Crystal & Case & Functional & Remark & (0/-2) charge transition level above the VBM of In0.5Ga0.5As [eV] \\
\hline
As dangling bond backed by one each of As, Ga and In, with a SH group added, near the interface of Al2O3 on As-terminated In0.5Ga0.5As(001) & 0.9 Å into the In0.5Ga0.5As from interface 1, the upper As-terminated (001) face of In0.5Ga0.5As against Al2O3 & TASK & one site in one model; a lower structure may be missing; the passivant also bonds to other atoms; the passivant doesn't stay bonded at the defect; the defect moves or rebonds away from this site; the same calculation in HSE06 missed its lab check & 0.57 \\